First-principles data

Calculations on Cs2 Cu2 Ge1 O6 Ti1 (P21/m) with r2SCAN+rVV10 yield a formation enthalpy of -1.93 eV atom⁻¹.

With r2SCAN+rVV10, we obtain for B1 La32 Te23 (I-4) a formation enthalpy of -1.48 eV atom⁻¹.

Calculations on half-Heusler yttrium platinum antimonide with r2SCAN yield a formation enthalpy of -0.77 eV atom⁻¹.

With r2SCAN, we obtain for C8 Hf13 N3 S3 (P3m1) a formation enthalpy of -1.40 eV atom⁻¹.

With PBE0, we obtain for Li5AuO4 (C2/m) a formation enthalpy of -1.56 eV atom⁻¹.

With r2SCAN+rVV10, we obtain for Cs2SiSe3 (C2/m) a formation enthalpy of -1.19 eV atom⁻¹.

With r2SCAN, we obtain for Ge15 Ni16 Sb1 (Pm) a formation enthalpy of -0.24 eV atom⁻¹.

Calculations on Bi1 Pb7 Te8 (Fm-3m) (spin polarization neglected) with r2SCAN+rVV10 yield a formation enthalpy of -0.41 eV atom⁻¹.

With r2SCAN, we obtain for Au2 N11 Ta12 (R-3m) a formation enthalpy of -1.17 eV atom⁻¹.

Calculations on Fe11 O32 P8 Ti1 (P-1) with r2SCAN+U yield a formation enthalpy of -2.20 eV atom⁻¹.

With r2SCAN+rVV10, we obtain for B1 Br7 Cd4 H4 (P3m1) a formation enthalpy of -0.69 eV atom⁻¹.

With r2SCAN, we obtain for Th5Be4Ga2Si5 (P3m1) a formation enthalpy of -0.60 eV atom⁻¹.

Calculations on As1 Cu6 (P63/m) with r2SCAN yield a formation enthalpy of 0.04 eV atom⁻¹.

With r2SCAN+rVV10, we obtain for Al1 In1 S2 (P63mc) a formation enthalpy of -0.83 eV atom⁻¹.

With r2SCAN, we obtain for Be16 Cu4 Ge1 Pt3 (I-42m) a formation enthalpy of -0.32 eV atom⁻¹.

Calculations on Cu1 S1 Se1 Tb1 (P21/c) with HSE06 yield a formation enthalpy of -1.53 eV atom⁻¹.

With r2SCAN, we obtain for Mg3 Na1 O6 Sb1 (C2) a formation enthalpy of -2.34 eV atom⁻¹.

With r2SCAN+U, we obtain for Cu3 Ge2 Nb2 O12 (Pn-3) a formation enthalpy of -1.94 eV atom⁻¹.

With r2SCAN+U, we obtain for Cu3 Nb7 O19 (P21) a formation enthalpy of -2.60 eV atom⁻¹.

Calculations on B4 Hg2 Nb3 (P-3m1) with r2SCAN yield a formation enthalpy of -0.52 eV atom⁻¹.

With r2SCAN, we obtain for Ir6 Re1 Sc1 (Fm-3m) a formation enthalpy of -0.48 eV atom⁻¹.

Calculations on Se28 Ta15 (P321) with r2SCAN+rVV10 yield a formation enthalpy of -0.91 eV atom⁻¹.

Calculations on N1 O2 Ti1 Y1 (P212121) with r2SCAN yield a formation enthalpy of -3.00 eV atom⁻¹.

With r2SCAN, we obtain for AlHf2TaO8 (P2) a formation enthalpy of -3.46 eV atom⁻¹.